Formula & Space group & Functional & Lattice parameter along the a axis [Å] & Cell parameter along the c axis [Å] & Density [g/cm^3] & ⟨d_NN⟩ [Å] & Shortest nearest-neighbor distance [Å] \\
\hline
Cl₂FrK & No. 166 & DFT-HSE06 & 4.752 & 23.75 & 3.573 & 3.316 & 3.243 \\